Simulation summary

At the r2SCAN level, hexagonal TaN (tantalum nitride) (#187) (WC prototype, fully relaxed shear in the (10-11)[-12-10] slip system) shows a normal strain ε_n across the shear plane at γ = 1.4% of 0.0 %, a normal strain ε_n across the shear plane at γ = 3.5% of 0.1 %, a normal strain ε_n across the shear plane at γ = 7% of 0.4 %, a normal strain ε_n across the shear plane at γ = 10.5% of 0.9 %, a normal strain ε_n across the shear plane at γ = 14% of 1.5 % and a normal strain ε_n across the shear plane at γ = 17.5% of 2.4 %.

According to r2SCAN, an ordered alloy with Sc on 1 of 2 Al sites in AlN (aluminum nitride) (#186) (wurtzite-type, uncharged AlScN2 cell with P3m1 symmetry, Sc ordered into full (0001) monolayers, shear plane (10-10), shear direction [-12-10], stress-free in all other components) has a normal strain ε_n across the shear plane at γ = 17.5% of 3.5 %, a normal strain ε_n across the shear plane at γ = 19.2% of 4.1 % and a normal strain ε_n across the shear plane at γ = 21% of 5.0 %.

According to r2SCAN, rhombohedral Al2O3 (alumina) (#167) (corundum phase, (10-10) biaxial tension, equal in-plane strains, relaxed along the plane normal) (remark: past the first instability in r2SCAN) has a perpendicular strain ε_⊥ at an in-plane biaxial strain of 12% of -3.8 %.

According to r2SCAN, hexagonal GaN (gallium nitride) (#186) (hexagonal wurtzite, shear plane (0001), shear direction [2-1-10], cell otherwise free to deform) has a normal strain ε_n across the shear plane at γ = 1.4% of 0.0 %, a normal strain ε_n across the shear plane at γ = 3.5% of 0.0 %, a normal strain ε_n across the shear plane at γ = 7% of 0.1 %, a normal strain ε_n across the shear plane at γ = 10.5% of 0.2 %, a normal strain ε_n across the shear plane at γ = 14% of 0.3 % and a normal strain ε_n across the shear plane at γ = 17.5% of 0.4 %.

At the r2SCAN level, an ordered alloy with As on 1 of 16 Si sites in Si (silicon) (#227) (charge-neutral Si15As cell with F-43m symmetry, sheared on the (111) plane in the [11-2] direction, remaining stresses relaxed to zero) shows a normal strain ε_n across the shear plane at γ = 38.5% of -0.9 %, a normal strain ε_n across the shear plane at γ = 42% of -1.5 %, a normal strain ε_n across the shear plane at γ = 45.5% of -2.1 % and a normal strain ε_n across the shear plane at γ = 49% of -3.0 %.

According to r2SCAN, cubic GaAs (gallium arsenide) (#216) ((111)[11-2] shear loading, all other σ_ij = 0) has a normal strain ε_n across the shear plane at γ = 42% of -1.5 % and a normal strain ε_n across the shear plane at γ = 45.5% of -2.0 %.

At the r2SCAN level, an ordered alloy with Mg on 1 of 16 Ge sites in Ge (germanium) (#227) (charge-neutral Ge15Mg cell with F-43m symmetry, sheared on the (111) plane in the [11-2] direction, remaining stresses relaxed to zero) shows a normal strain ε_n across the shear plane at γ = 1.4% of 0.0 %, a normal strain ε_n across the shear plane at γ = 3.5% of 0.0 %, a normal strain ε_n across the shear plane at γ = 7% of 0.0 %, a normal strain ε_n across the shear plane at γ = 10.5% of 0.0 %, a normal strain ε_n across the shear plane at γ = 14% of 0.0 % and a normal strain ε_n across the shear plane at γ = 17.5% of 0.0 %.

According to r2SCAN, cubic NiAl (nickel monoaluminide) (#221) ((123)[11-1] shear loading, all other σ_ij = 0) has a normal strain ε_n across the shear plane at γ = 21% of -0.2 %, a normal strain ε_n across the shear plane at γ = 24.5% of 0.4 %, a normal strain ε_n across the shear plane at γ = 27% of 1.0 %, a normal strain ε_n across the shear plane at γ = 28% of 1.3 %, a normal strain ε_n across the shear plane at γ = 29.8% of 1.7 % and a normal strain ε_n across the shear plane at γ = 31.5% of 2.2 %.

At the r2SCAN level, tetragonal WSi2 (tungsten disilicide) (#139) (C11b structure, (001)[110] shear, all other stress components relaxed) shows a normal strain ε_n across the shear plane at γ = 21% of 1.8 %, a normal strain ε_n across the shear plane at γ = 24.5% of 2.7 %, a normal strain ε_n across the shear plane at γ = 28% of 3.6 % and a normal strain ε_n across the shear plane at γ = 29.8% of 4.0 %.

According to r2SCAN, cubic Mo (molybdenum) (#229) (relaxed shear on the (112) plane in the [-1-11] direction at a fixed hydrostatic pressure of −2 GPa, stress and strain measured from equilibrium at that pressure) has a normal strain ε_n across the shear plane at γ = 1.4% of -0.2 %, a normal strain ε_n across the shear plane at γ = 3.5% of -0.3 %, a normal strain ε_n across the shear plane at γ = 7% of -0.4 %, a normal strain ε_n across the shear plane at γ = 10.5% of -0.3 %, a normal strain ε_n across the shear plane at γ = 14% of 0.0 % and a normal strain ε_n across the shear plane at γ = 15.8% of 0.2 %.

At the r2SCAN level, CdTe (F-43m) (in shear on (111) along [1-10], other stresses relaxed) shows a normal strain ε_n across the shear plane at γ = 40.2% of -3.1 % and a normal strain ε_n across the shear plane at γ = 42% of -3.3 %.

At the r2SCAN level, tetragonal MoSi2 (molybdenum disilicide) (#139) (C11b phase, (100) equibiaxial tensile strain, relaxed along the plane normal) (remark: past the first instability in r2SCAN) shows a perpendicular strain ε_⊥ at an in-plane biaxial strain of 10% of -4.5 %, a perpendicular strain ε_⊥ at an in-plane biaxial strain of 12% of -5.8 %, a perpendicular strain ε_⊥ at an in-plane biaxial strain of 13% of -6.6 %, a perpendicular strain ε_⊥ at an in-plane biaxial strain of 13.5% of -7.0 % and a perpendicular strain ε_⊥ at an in-plane biaxial strain of 14% of -7.7 %.

According to r2SCAN, cubic Al3Sc (scandium trialuminide) (#221) (L12 structure, in shear on (111) along [1-10], other stresses relaxed) has a normal strain ε_n across the shear plane at γ = 1.4% of 0.0 %, a normal strain ε_n across the shear plane at γ = 3.5% of 0.1 %, a normal strain ε_n across the shear plane at γ = 7% of 0.5 %, a normal strain ε_n across the shear plane at γ = 10.5% of 1.2 %, a normal strain ε_n across the shear plane at γ = 14% of 2.2 % and a normal strain ε_n across the shear plane at γ = 17.5% of 3.2 %.

At the r2SCAN level, hexagonal SiC (silicon carbide) (#186) (4H phase, sheared along [-12-10] on (10-11), remaining stresses zero) shows a normal strain ε_n across the shear plane at γ = 21% of 2.2 %, a normal strain ε_n across the shear plane at γ = 24.5% of 2.8 %, a normal strain ε_n across the shear plane at γ = 28% of 3.3 %, a normal strain ε_n across the shear plane at γ = 31.5% of 3.8 % and a normal strain ε_n across the shear plane at γ = 35% of 4.1 %.

According to r2SCAN, cubic C (carbon) (#227) ((111)[11-2] shear loading, all other σ_ij = 0) has a normal strain ε_n across the shear plane at γ = 1.4% of 0.0 %, a normal strain ε_n across the shear plane at γ = 3.5% of 0.1 %, a normal strain ε_n across the shear plane at γ = 7% of 0.2 %, a normal strain ε_n across the shear plane at γ = 10.5% of 0.5 %, a normal strain ε_n across the shear plane at γ = 14% of 0.8 % and a normal strain ε_n across the shear plane at γ = 17.5% of 1.1 %.

According to r2SCAN, cubic InP (indium phosphide) (#216) (relaxed shear on the (111) plane in the [11-2] direction at a fixed hydrostatic pressure of −2 GPa, stress and strain measured from equilibrium at that pressure) has a normal strain ε_n across the shear plane at γ = 1.4% of 0.0 %, a normal strain ε_n across the shear plane at γ = 3.5% of 0.0 %, a normal strain ε_n across the shear plane at γ = 7% of 0.0 %, a normal strain ε_n across the shear plane at γ = 10.5% of 0.0 %, a normal strain ε_n across the shear plane at γ = 14% of 0.0 % and a normal strain ε_n across the shear plane at γ = 17.5% of -0.1 %.

According to r2SCAN, cubic RuAl (ruthenium aluminide) (#221) ((110)[001] shear loading, all other σ_ij = 0) (remark: run without spin, though a magnetic state lies lower at the highest stress; past the first instability in r2SCAN) has a normal strain ε_n across the shear plane at γ = 21% of 4.9 %, a normal strain ε_n across the shear plane at γ = 24.5% of 6.2 % and a normal strain ε_n across the shear plane at γ = 28% of 7.4 %.

At the r2SCAN level, hexagonal ZrB2 (zirconium diboride) (#191) (AlB2 prototype, fully relaxed shear in the (11-22)[-1-123] slip system) shows a normal strain ε_n across the shear plane at γ = 21% of 3.1 %, a normal strain ε_n across the shear plane at γ = 24.5% of 4.1 %, a normal strain ε_n across the shear plane at γ = 28% of 5.3 %, a normal strain ε_n across the shear plane at γ = 31.5% of 6.4 %, a normal strain ε_n across the shear plane at γ = 35% of 7.7 % and a normal strain ε_n across the shear plane at γ = 38.5% of 9.2 %.

At the r2SCAN level, cubic Al (aluminum) (#225) ((111)[-1-12] shear loading, all other σ_ij = 0) shows a normal strain ε_n across the shear plane at γ = 1.4% of 0.0 %, a normal strain ε_n across the shear plane at γ = 3.5% of 0.1 %, a normal strain ε_n across the shear plane at γ = 7% of 0.5 %, a normal strain ε_n across the shear plane at γ = 10.5% of 1.2 % and a normal strain ε_n across the shear plane at γ = 14% of 2.2 %.

According to r2SCAN, cubic Pt (platinum) (#225) ((111)[11-2] shear loading, all other σ_ij = 0) (remark: a lower, probably false magnetic state was set aside; run without spin, though a magnetic state lies lower at the highest stress) has a normal strain ε_n across the shear plane at γ = 1.4% of 0.1 %, a normal strain ε_n across the shear plane at γ = 2.4% of 0.2 %, a normal strain ε_n across the shear plane at γ = 3% of 0.4 %, a normal strain ε_n across the shear plane at γ = 3.5% of 0.5 %, a normal strain ε_n across the shear plane at γ = 4.4% of 0.7 % and a normal strain ε_n across the shear plane at γ = 5.2% of 1.0 %.

At the r2SCAN level, trigonal La2O3 (lanthanum oxide) (#164) (A-type structure, in shear on (0001) along [-12-10], other stresses relaxed) (remark: the structure may change to another form before the highest stress; the indices depend on the axes' setting, which may be turned 180° about c from the usual one) shows a normal strain ε_n across the shear plane at γ = 45.5% of 11.5 % and a normal strain ε_n across the shear plane at γ = 49% of 12.1 %.

At the r2SCAN level, SiO2 (P3121) (α-quartz structure, in shear on (0001) along [-12-10], other stresses relaxed) (remark: the indices depend on the axes' setting, which may be turned 180° about c from the usual one; past the first instability in r2SCAN) shows a normal strain ε_n across the shear plane at γ = 14% of -0.9 % and a normal strain ε_n across the shear plane at γ = 14.4% of -0.9 %.

According to r2SCAN, cubic BN (boron nitride) (#216) ((111)[-1-12] shear loading, all other σ_ij = 0) has a normal strain ε_n across the shear plane at γ = 21% of 2.5 %, a normal strain ε_n across the shear plane at γ = 23.2% of 3.6 %, a normal strain ε_n across the shear plane at γ = 24% of 4.1 %, a normal strain ε_n across the shear plane at γ = 24.5% of 4.5 % and a normal strain ε_n across the shear plane at γ = 24.9% of 5.5 %.

At the r2SCAN level, cubic W (tungsten) (#229) ((110)[1-11] shear loading, all other σ_ij = 0) shows a normal strain ε_n across the shear plane at γ = 21% of 3.6 %.